compound  space group  system  theory  remark  E_vac − EF [eV]
MgNSe3  R-3  sheet, 2 layers  PBEsol+D3(BJ)  -  5.35
Hf1 N2 W1  P-6m2  (11-20) surface plane, 8.8-Å-thick slab  PBE  -  4.21
ordered Sn0.5Si0.5C  P3m1  (11-20) surface plane, 5.0-Å-thick slab  PBE  -  4.81
beta-MoB  Cmcm  (001) surface plane, 10.7-Å-thick slab  r2SCAN  -  4.25
S1 Sn1 Te1  P3m1  nanosheet, 1L  PBEsol+D3  doubtful  5.60
Fe3Co2Pd  Cmmm  (100) surface, 4.0 Å film  PBE  -  4.64
Au2 Cu1 Pt3  -  (100)-oriented film, thickness ≈ 9 Å, indices referred to the ordered cell, Ag substituted for the outermost Au  PBE  -  4.79
Cl1 N1 Zn2  P3m1  nanosheet, layer count 2  PBE+D3(BJ)  doubtful  3.59
Nb2RuPt  P4/mmm  (110) surface, 4.0 Å film  r2SCAN  -  4.37
Ru1 Y3  Pnma  (010) surface plane, 9.1-Å-thick slab  rev-vdW-DF2  -  2.91
Pd1 Pt1 Te4  P21/c  (001) surface plane, 13.3-Å-thick slab  PBEsol  -  4.61
WMo  Cmmm  (010) surface, 11.1 Å film  PBE  -  4.75